Compound, Case, Method, Remark, Result
Cu(111) without adsorbates, "one impact of a neutral 50 eV Ar atom, incidence angle 30° from the surface normal, impact parameters 0.53 and 1.92 Å to two top-layer Cu atoms, slab at 0 K", r2SCAN molecular dynamics, "one trajectory, not a mean", largest depth attained by Ar along the inward normal from the uppermost host atom (negative above it) -0.71 Å; closest approach d_min of the incident particle to any Cu atom 1.27 Å; maximum recoil energy of any Cu target atom 31.68 eV
clean MgO(100) surface, "one impact of a neutral 50 eV Ar atom, θin = 0°, aimed 0.1 Å from the topmost atom, here O, along a line 0.09 Å from O in the top level and 0.10 Å from Mg 2.1 Å below the top level, surface at 0 K", RPBE molecular dynamics, "not checked against measurements; one trajectory, not a mean", largest depth attained by Ar along the inward normal from the uppermost host atom (negative above it) 0.53 Å; largest recoil energy over all atoms of the slab 20.80 eV
Si(100)-(2×1) surface with all dimers doubly occupied by Cl (one per dimer atom), "one impact of a neutral 75 eV Ar atom, perpendicular impact 0.1 Å from the topmost atom (Cl), trajectory 0.10 Å from Cl at +1.9 Å relative to the top and 0.67 Å from Si at the top, substrate T = 0 K", r2SCAN molecular dynamics, "the slab is thin for this impact; one trajectory, not a mean", largest depth attained by Ar along the inward normal from the uppermost host atom (negative above it) -2.70 Å
free h-BN monolayer in vacuum, "one impact of a neutral 50 eV Ar atom, incident at 75° from the normal, on a line that passes 1.75 Å from N at the top and 1.78 Å from B at the top, slab at 0 K", r2SCAN molecular dynamics, "one trajectory, not a mean", largest depth attained by Ar along the inward normal from the uppermost host atom (negative above it) -1.91 Å; closest approach d_min of the incident particle to any B atom 2.17 Å; closest approach d_min of the incident particle to any N atom 2.09 Å; maximum recoil energy of any B target atom 0.42 eV; maximum recoil energy of any N target atom 1.31 eV
reconstructed variant of F-bearing amorphous SiO₂, "one impact of a neutral 50 eV Ar atom, normal incidence, aimed 0.1 Å from the highest Si atom, on a line passing 0.89 Å from an F 0.8 Å above the top and 0.10 Å from an Si 0.4 Å below the top, slab at 0 K", r2SCAN molecular dynamics, "one trajectory, not a mean; a learned potential made the glass", largest depth attained by Ar along the inward normal from the uppermost host atom (negative above it) -0.66 Å; closest approach d_min of the incident particle to any F atom 1.50 Å; closest approach d_min of the incident particle to any O atom 1.78 Å; closest approach d_min of the incident particle to any Si atom 1.54 Å; maximum recoil energy of any O target atom 7.33 eV; maximum recoil energy of any Si target atom 6.84 eV
monolayer of WSe2, "one impact of a neutral 25 eV Ar atom, incident along the normal, on a line that passes 0.51 Å from Se at the top and 1.48 Å from W 1.7 Å below the top, slab at 0 K", r2SCAN molecular dynamics, "one trajectory, not a mean", largest depth attained by Ar along the inward normal from the uppermost host atom (negative above it) -1.21 Å; closest approach d_min of the incident particle to any Se atom 1.60 Å; closest approach d_min of the incident particle to any W atom 3.13 Å; maximum recoil energy of any Se target atom 11.70 eV; maximum recoil energy of any W target atom 5.67 eV
Mo(110) without adsorbates, "one impact of a neutral 50 eV Ar atom, normal incidence, impact line 0.87 Å from a top Mo atom and 0.84 Å from another Mo atom 2.1 Å below the top, slab at 0 K", r2SCAN molecular dynamics, "one trajectory, not a mean", largest depth attained by Ar along the inward normal from the uppermost host atom (negative above it) -0.50 Å; closest approach d_min of the incident particle to any Mo atom 1.45 Å; maximum recoil energy of any Mo target atom 17.50 eV